Simulation summary

Task: estimate the hybrid DFT (HSE06) result for the N_{O}-B_{Si} complex in α-quartz silicon(IV) oxide [P3221, #154] (net charge 0, spin quantum number 1, approx. C1 local symmetry) (remark: such values missed their lab check; the ground state is unsure; HSE06, which gave the structure, may spread the hole too far; not corrected for spin contamination; values under 150 MHz may be the supercell's).
Answer: spin-spin contribution to the zero-field splitting D 49081 MHz and spin-spin ZFS parameter abs(ESS) 133 MHz

Q: What does PBEsol on HSE06 geometries give for the Vac_{Si}-F_{C} complex in 4H-carborundum (polytype 4H, defect charge +1, total spin 1, occupying hexagonal silicon and quasicubic carbon lattice sites, point group close to Cs) (remark: such values missed their lab check; not corrected for spin contamination; values under 150 MHz may be the supercell's)?
A: The spin-spin contribution to the zero-field splitting D is 1717 MHz and the spin-spin ZFS parameter abs(ESS) is 33 MHz.

Q: What does DD-PBE0 on HSE06 geometries give for the point defect N_{O} in rutile tin(IV) oxide [P42/mnm, #136] (net charge +1, S = 1 spin state, roughly Cs-symmetric) (remark: such values missed their lab check; this charge is never the stable one; not corrected for spin contamination)?
A: The spin-spin contribution to the zero-field splitting D is 41740 MHz and the spin-spin ZFS parameter abs(ESS) is 490 MHz.

Task: estimate the r2SCAN on HSE06 geometries result for the point defect N_{i} in indium gallium zinc oxide [P2/m, #10] (Ga and Zn arranged in rows, +1 charge state, total spin 1, symmetry close to Cs) (remark: such values missed their lab check; this charge is never the stable one; not corrected for spin contamination; values under 150 MHz may be the supercell's).
Answer: spin-spin contribution to the zero-field splitting D 33519 MHz and spin-spin ZFS parameter abs(ESS) 147 MHz

Q: What does hybrid DFT (HSE06) give for the point defect Mg_{Si} in diamond cubic elemental silicon (spin-3/2 center with charge +1 and near-Td symmetry) (remark: such values missed their lab check; not corrected for spin contamination; values under 150 MHz may be the supercell's)?
A: The spin-spin contribution to the zero-field splitting D is 0.00 MHz and the spin-spin ZFS parameter abs(ESS) is 0.00 MHz.

Q: What does DD-PBE0 on HSE06 geometries give for the point defect Vac_{Ti} in rutile (titanium(IV) oxide) (net charge 0, spin quantum number 1, approx. C1 local symmetry) (remark: such values missed their lab check; the state is in doubt; not corrected for spin contamination)?
A: The spin-spin contribution to the zero-field splitting D is 52784 MHz and the spin-spin ZFS parameter abs(ESS) is 438 MHz.

Task: estimate the DD-PBE0 on HSE06 geometries result for the point defect Al_{N} in 2H-aluminium nitride (q = 0, S = 1, approx. C3v) (remark: such values missed their lab check; not corrected for spin contamination).
Answer: spin-spin contribution to the zero-field splitting D 3613 MHz and spin-spin ZFS parameter abs(ESS) 0.00 MHz

Task: estimate the DD-PBE0 on HSE06 geometries result for the point defect F_{C} in diamond (carbon) (q = -1, S = 1, approx. C3v) (remark: such values missed their lab check; not corrected for spin contamination).
Answer: spin-spin contribution to the zero-field splitting D 3173 MHz and spin-spin ZFS parameter abs(ESS) 0.00 MHz

Task: estimate the DD-PBE0 on HSE06 geometries result for the point defect N_{i} in β-gallium sesquioxide (net charge +1, S = 1 spin state, roughly Cs-symmetric) (remark: such values missed their lab check; not corrected for spin contamination; values under 150 MHz may be the supercell's).
Answer: spin-spin contribution to the zero-field splitting D 31696 MHz and spin-spin ZFS parameter abs(ESS) 16 MHz

Task: estimate the DD-PBE0 on HSE06 geometries result for the point defect N_{O} in hafnium(IV) silicate [I41/amd, #141] (net charge +3, spin quantum number 1, approx. C1 local symmetry) (remark: such values missed their lab check; this charge is never the stable one; a lower, rearranged state exists; not corrected for spin contamination).
Answer: spin-spin contribution to the zero-field splitting D 46087 MHz and spin-spin ZFS parameter abs(ESS) 511 MHz

Q: What does r2SCAN on HSE06 geometries give for the point defect N_{i} in cubic diindium trioxide (net charge +1, spin quantum number 1, approx. C1 local symmetry) (remark: such values missed their lab check; not corrected for spin contamination)?
A: The spin-spin contribution to the zero-field splitting D is 33448 MHz and the spin-spin ZFS parameter abs(ESS) is 340 MHz.

Task: estimate the DD-PBE0 on HSE06 geometries result for the C_{Si}-B_{Si} complex in β-trisilicon tetranitride (net charge +1, S = 1 spin state, roughly Cs-symmetric) (remark: such values missed their lab check; not corrected for spin contamination).
Answer: spin-spin contribution to the zero-field splitting D 41563 MHz and spin-spin ZFS parameter abs(ESS) 189 MHz